First-principles data

According to GGA-PBEsol, orthorhombic YInO₃ (001) (t_film = 5.5 Å) has a specific surface energy of 1.32 J m-2.
At the LDA level, hexagonal BaPdO₃ (112̄0) (P6₃mc) (t_film = 11.3 Å) (remark: doubtful: it includes the strain energy of another functional's geometry) shows a specific surface energy of 0.70 J m-2.